Simulation summary

* Co(0001) (clean surface), surface Co atom (bonded to 9 Co, and to Cl and Al of the adsorbate; level with the adsorbate-free surface's top heavy atom) beside intact adsorbed AlMe2Cl, adsorbed at an areal density of 1.19/nm²: PBEsol ΔSCF on r2SCAN+rVV10 geometries (remark: its lab check passed, but had no case like this; partly dissociated, with a bond stretched by over 18%; its calibration, in a metal, may not carry over; at best metastable, as a reacted form is lower; about the mean of a spin-split line) Co 2p3/2 core-level binding energy relative to E_F (calibrated against one experimental peak) 778.18 eV